Computed values

Ge2Ta2O7 in Cmc21, (010) surface | DFT-r2SCAN (remark: about 1.0 eV more on a face of like energy; the crystal distorts in a learned potential) | semi-local DFT electron affinity (EA): 3.12 eV | VBM depth below vacuum (semi-local functional): 5.48 eV
ordered Ga<sub>0.875</sub>Al<sub>0.125</sub>Bi in #216 | r2SCAN+rVV10 | density ρ: 7.19 g/cc | formation energy with respect to competing phases: 9 meV per atom | crystal binding energy relative to isolated atoms: 2.82 eV per atom | density of states at the Fermi level: 0.03 per eV per atom